Computed values

Compound  Symmetry  Case  Method  Nuclear quadrupole coupling constant of ¹¹B [MHz]  net unpaired spin inside the atomic Voronoi polyhedron [electrons]
cubic BN  F$\bar{4}$3m  (Mg$_{\mathrm{B}}$–Be$_{\mathrm{B}}$) defect complex, charge -1, spin 1/2, about Cs symmetry, nucleus: B with 4 N at 1.49 to 1.58 Å, 1.49 Å from the atom with the most spin, mean of 2 alike  r2SCAN on HSE06 geometries  -0.45  -0.008